Computed values

Compound; Symmetry; System; Method; me* [m_e]
silver plumbite (Ag₂PbO₂); C2/c; +1.5% biaxial strain in the (001) plane; PBE; 0.62
ScInO₃ (scandium indium oxide); P6₃/mmc; on the lattice of ScGaO3; PBEsol; 0.39
Li8MnO6; R-3; at 2.5 GPa; LAK; 3.04
Al₃BN₄; P-43m; -; r2SCAN; 0.46